* Au2Tl3Ga (Fmm2): DFT (PBE) mean nearest-neighbour (NN) distance of gallium for a coordination number of 15 3.504 Å